Computed values

Ge substituting for W at the (112) coherent twin boundary in W (wolfram) (space group #229) was studied in RPBE on r²SCAN geometries (remark: not checked against measurements), where its segregation energy (on the site nearest the fault plane, negative if bound) equals -0.046 eV and its segregation energy (on the lowest site near the fault, negative if bound) equals -0.397 eV.
Within r²SCAN ΔSCF, a substitutional zinc dopant in diamond (carbon) (charge -2, atom: C with 3 C at 1.49 Å and 1 Zn at 1.79 Å, 1.8 Å from the defect) (remark: such values missed their lab check) is found to have a core-level C 1s binding-energy shift (relative to the perfect crystal) of -4.21 eV, an initial-state part of the C 1s shift (relative to the perfect crystal) of -4.24 eV and a final-state (screening) part of the C 1s shift (relative to the perfect crystal) of 0.03 eV.
Within r²SCAN on r²SCAN+rVV10 geometries, B-doped 180° (010) domain wall (B on the Hf site) in the polar orthorhombic Pca2_1 phase of Hf0.5Zr0.5O2 (with the tetragonal pattern reversed and the polar layers in register, which is locally Pbca, cations ordered in planes that alternate along c, charge -1, defect at (0, 0, 0) of the non-polar parent's cell, one defect per 53 Å² of wall) (remark: not checked against measurements; uncorrected for its images' field, which can attract the wall) is found to have a binding energy to the wall (positive if they attract) of 0.389 eV and a size of its energy difference between the two domains of 0.000 eV.
the second transition state in the aqueous cleavage of the Si-O bond of SiF3-OGe(OH)3 (a cluster model of SiGe's oxide) by water (3 further explicit waters, in pure water, associative path; at this point: H transfer) was studied in ωB97M-V/SMD//B3LYP-D4, where its Si-O Wiberg bond order (bond to the leaving group) equals 0.70, its intrinsic atomic orbital charge on the central Si equals 2.02 e and its intrinsic atomic orbital charge on the leaving O equals -0.98 e.
The reaction B2H6 → B2H5* + H* (opening one of the surface's Si-Si bonds) on Si(110) slab with one H adsorbed on each Si atom of the top layer (1.25 nm² cell) was studied in ωB97M-V//r²SCAN+rVV10 (remark: not checked against measurements), where its reaction energy (from the separated reactants to the adsorbed products) equals 0.48 eV.
A Zn atom (bonded to 5 O; 3.87 Å from the defect) at an O vacancy (charge 0; the missing O was bonded to 1 In and 3 Zn; nearest metals In at 1.7 Å, Zn at 1.7 Å, Zn at 1.7 Å, Zn at 2.6 Å and Zn at 3.3 Å) in In-Zn-O in the amorphous phase (In:Zn at. ratio 1:1) was studied in HSE06 on r²SCAN geometries (remark: such values missed their lab check; a learned potential made the glass), where its quadrupole coupling C_Q of ⁶⁷Zn equals -17.6 MHz.
cubic scandium dodecaboride was studied in rev-vdW-DF2 (remark: not checked against measurements), where its energy of formation equals -0.23 eV/atom.
Within scalar-relativistic LDA, the Kr + La system (two neutral atoms in free space) (lowest electronic state found, head-on collision, by centre-of-mass energy) (remark: not checked against measurements) is found to have a distance of closest approach (at 1 eV) of 2.446 Å, a distance of closest approach (at 3 eV) of 2.200 Å, a distance of closest approach (at 10 eV) of 1.889 Å, a distance of closest approach (at 30 eV) of 1.587 Å, a distance of closest approach (at 100 eV) of 1.250 Å and a distance of closest approach (at 300 eV) of 0.953 Å.
Within r²SCAN+rVV10, polar orthorhombic (Pca21) ZrO2 with Ge on 12.5% of the cation sites, with the dopants clustered on neighbouring sites (stress-free, Zr28Ge4O64 cell, lowest unconstrained path found for polarization reversal in 32 formula units) (remark: not checked against measurements) is found to have a switching barrier of 5.1 meV per formula unit.
Within hybrid DFT (HSE06), substitutional gold on the silicon site in alpha-quartz silicon(IV) oxide (space group #154) (charge +1, spin 1, about C1 symmetry, nucleus: Au with 4 O at 1.87 to 1.89 Å, part of the defect and with the most spin) is found to have a net spin on the atom (in its Voronoi cell) of 0.393 electrons, a net s spin on the atom (in its PAW sphere) of -0.012 electrons, a net p spin on the atom (in its PAW sphere) of 0.021 electrons and a net d spin on the atom (in its PAW sphere) of 0.374 electrons.
Within hybrid DFT (HSE06), H_i near the Al2O3/4H-SiC(0001) interface (3.7 Å into the amorphous Al2O3 from interface 1, the Si face, (0001), of 4H-SiC against Al2O3, bonded to 1 O at charge +1, bonded to 2 Al at charge -1) (remark: one site in one model; one charge is only metastable; its depth differs with its charge; this method missed its lab check) is found to have a transition level above valence band of 4H-SiC (+1/0) of 4.06 eV, a transition level below conduction band of 4H-SiC (+1/0) of -0.92 eV, a transition level above valence band of amorphous Al2O3 (+1/0) of 6.01 eV and a transition level below conduction band of amorphous Al2O3 (+1/0) of -0.58 eV.
Within HSE06 on r²SCAN+rVV10 geometries, a free-standing (011) film of 8 cation layers cut from polar orthorhombic (Pca21) ZrO2 (polar axis c, with 1 × (OH⁻ added on the positive face and H⁺ added on the negative face) per 38 Å² cell) (remark: this method missed its lab check; sensitive to the arrangement of H; the k-mesh can miss a band edge) is found to have an ionisation energy (from the bulk band edge, polarization's positive face) of 8.09 eV and an ionisation energy (from the bulk band edge, polarization's negative face) of 6.77 eV.
Within r²SCAN+rVV10, interstitial chromium within the layer of free-standing single-layer 2H-MoSe2 (remark: the same atoms are lower as another defect; not checked against measurements) is found to have a binding energy of the free neutral atom to the sheet (positive if bound) of 0.31 eV.
Within DFT (PBEsol), a Ta vacancy in a stack of monoclinic HfO2(001) between TaC(001) electrodes (in the electrode's outer plane at interface 1, at a site bonded to 5 C + 1 O, 7.5×10¹³ per cm²) (remark: one site in one model; not checked against measurements) is found to have a formation energy at the electrode's Fermi level (against bcc Ta) of 4.55 eV.
AlN in the flat-layer P6_3/mmc-type hexagonal structure (planarity imposed), with Ca on 4.17% and V on 2.08% of cation sites (stress-free, one quasi-random Al45Ca2VN48 cell) was studied in HSE06 on r²SCAN+rVV10 geometries (remark: this method missed its lab check), where its calculated band gap (counting any defect levels) equals 1.67 eV.
wurtzite GaN doped with 8.33% In on the cation sites ((0001) film at -1% biaxial strain, one quasi-random Ga44In4N48 cell, single domain) was studied in DFT (PBEsol) (remark: not checked against measurements), where its piezoelectric constant e33 equals 0.68 C/m², its piezoelectric constant e31 equals -0.55 C/m², its piezoelectric constant e15 equals -0.36 C/m² and its piezoelectric constant e31,f of a clamped film equals -0.72 C/m².
An F atom (bonded to In of the surface; F-surface In 2.15 Å) of reacted ClF3 (split into ClF2O (with O from the slab, on In) and F (on In)) on amorphous InGaZnO4 bearing 6.9 OH groups per square nanometer (coverage 0.86 per nm²) was studied in r²SCAN on r²SCAN+rVV10 geometries (remark: one small patch, and a learned potential made the glass; the surface is metastable, as it has a lower form; other products may be lower), where its Bader charge of F (ground state) equals -0.67 e, its Bader charge of F (with the core hole, counting its charge) equals -0.01 e and its adsorbate's gain of Bader electrons with the core hole (which overstates the charge transfer) equals 0.25.
Ru(chd)(CO)2 adsorbed on Ru/Si-terminated CsCl-type RuSi(110) (chd: 1,3-cyclohexadiene) was studied in rev-vdW-DF2, where its net Bader charge on the adsorbate equals -0.38 e, its work function change on adsorption (one adsorbate per 1.7 nm²) equals -0.46 eV and its highest harmonic wavenumber of the adsorbate equals 3107 cm-1.
gaseous HfCp2H (name: bis(cyclopentadienyl)hydridohafnium) was studied in binary-encounter-Bethe (BEB) theory on Hartree-Fock orbitals with an ωB97M-V threshold (remark: not checked against measurements; Hartree-Fock's electronic state may differ from DFT's), where its electron-impact ionization rate coefficient (Maxwellian electrons, kT = 2 eV) equals 2.3e-15 m³/s, its electron-impact ionization rate coefficient (Maxwellian electrons, kT = 3 eV) equals 1.1e-14 m³/s, its electron-impact ionization rate coefficient (Maxwellian electrons, kT = 5 eV) equals 5.1e-14 m³/s and its electron-impact ionization rate coefficient (Maxwellian electrons, kT = 10 eV) equals 2.1e-13 m³/s.
Within PBE0-D3(BJ)//ωB97X-D3(BJ), the gas-phase ligand-exchange reaction SnCl4 + Si2H6 → SnHCl3 + SiH3SiH2Cl (remark: not checked against measurements) is found to have an activation enthalpy at 298 K (from separated reactants, singlet path) of 111.7 kJ/mol.
the gas-phase reaction Mn(OAc)2⁻ → Mn(OAc) + OAc⁻ was studied in ωB97M-V//ωB97X-D3(BJ) (remark: not checked against measurements; a ground state's spin is unsure), where its dissociation energy at 0 K equals 1.96 eV.
an O vacancy in amorphous In-Ga oxide (In:Ga = 1:5) (180-atom sample no. 1) was studied in DD-PBE0 + transition-state theory with r²SCAN prefactors (remark: a learned potential made the glass; not checked against measurements), where its log10 of the defect's diffusivity in cm²/s (charge +2, at 100 °C) equals -23.6, its log10 of the defect's diffusivity in cm²/s (charge +2, at 200 °C) equals -19.0, its log10 of the defect's diffusivity in cm²/s (charge +2, at 300 °C) equals -15.9 and its log10 of the defect's diffusivity in cm²/s (charge +2, at 400 °C) equals -13.8.
diffusion of the Co self-interstitial along the Σ9 (221)[1-10] symmetric tilt grain boundary in fluorite CoSi2 was studied in RPBE (remark: not checked against measurements), where its migration barrier (along [1-10]) equals 1.39 eV, its migration barrier (along [11-4]) equals 1.63 eV, its migration barrier in the easiest direction minus the bulk's equals -0.94 eV and its migration barrier in the easiest direction minus the bulk's, plus the segregation energy equals -0.99 eV.
the gas-phase reaction Ru(chd)(CO)2 + SiH3OH → RuH(OSiH3)(chd)(CO)2 (second reactant: a molecular model of a lone silanol, in its smallest model; surface modeled: silica; chd: 1,3-cyclohexadiene) was studied in ωB97M-V//ωB97X-D3(BJ), where its Eckart tunneling factor at the highest transition state (100 °C) equals 2.6, its Eckart tunneling factor at the highest transition state (200 °C) equals 1.8, its Eckart tunneling factor at the highest transition state (300 °C) equals 1.5 and its Eckart tunneling factor at the highest transition state (400 °C) equals 1.3.
the gas-phase dissociative ionization e⁻ + Ga(O)H → GaH⁺ + O + 2 e⁻ was studied in ωB97M-V//ωB97X-D3(BJ) (remark: not checked against measurements), where its thermochemical threshold energy at 0 K equals 12.61 eV.
the solution-phase equilibrium CH3S⁻ + [Ni(H2O)6]²⁺ ⇌ [Ni(CH3S)(H2O)5]⁺ + H2O (solvent: water) (ligand, in any protonation state: methanethiolate) was studied in ωB97M-V/SMD//B3LYP-D4 with no outer waters (remark: this method missed its lab check; the method's mean absolute error on like measurements is 8.1 log units), where its log10 of the binding constant at 25 °C equals 13.3 and its standard Gibbs energy of reaction at 25 °C equals -76.0 kJ/mol.
A Si atom (bonded to 2 H and 2 I) of intact adsorbed SiH2I2 on bare (001) surface of C54-TiSi2 (coverage 0.64 per nm²) was studied in RPBE ΔSCF on r²SCAN+rVV10 geometries (remark: not checked against measurements; the thin slab distorts; the surface is metastable, as it has a lower form; at best metastable, as a reacted form is lower), where its core-level Si 2p3/2 binding-energy shift (relative to Si bonded to 2 H and 2 I in gaseous SiH2I2, after adding the adsorbate-free surface's work function) equals -3.17 eV.
The reaction O-H* + HfCp(NMe2)3 → O-Hf(C5H5)(NMe2)2* + HNMe2 (HfCp(NMe2)3 = (cyclopentadienyl)tris(dimethylamido)hafnium) at a full inhibitor layer of ethanol (bound by EtOH + OH* → C2H5O* + H2O; 5.9 per nm²), less one molecule per cell, on amorphous HfO2 surface bearing 6.7 OH groups per nm² (1.19 nm² cell, gas at 10 Pa) was studied in transition-state theory on r²SCAN+rVV10 (remark: not checked against measurements; one patch of a glass that a learned potential made; with estimated vibrations), where its Arrhenius activation energy of the reaction from the adsorbed state (250 °C) equals 2.09 eV, its log10 of the prefactor of the reaction from the adsorbed state in s⁻¹ (250 °C) equals 8.1, its log10 of the rate constant of the reaction from the adsorbed state in s⁻¹ (250 °C) equals -12.1 and its log10 of the reaction probability per collision (250 °C) equals -25.2.
Within RPBE//rev-vdW-DF2, the reaction Ni(Me-amd)2* → Ni(CH3NC(CH3)NCH2)(Me-amd)* + H* on Al/Ni-terminated NiAl(110) (Me-amd: N,N'-dimethylacetamidinate) is found to have an activation barrier from the adsorbed reactant of 1.54 eV and an energy of the transition state relative to the gas-phase reactant of 0.56 eV.
Within DFT (r2SCAN), Ge on Mg's site in MgO (space group Fm-3m) (neutral) is found to have an on-site force constant of Ge (in any direction) of 10.9 eV/Å².
Within PBE0-D3(BJ)//ωB97X-D3(BJ), the gas-phase dissociative electron attachment e⁻ + Rh(O2CH)2 → Rh(O2CH)⁻ + O2CH (remark: not checked against measurements; a ground state's spin is unsure) is found to have a thermochemical threshold energy at 0 K of 2.75 eV.
the gas-phase dissociation GeH2(OH)⁻ → GeH(OH)⁻ + H was studied in ωB97M-V//ωB97X-D3(BJ) (remark: not checked against measurements), where its dissociation energy at 0 K equals 2.93 eV.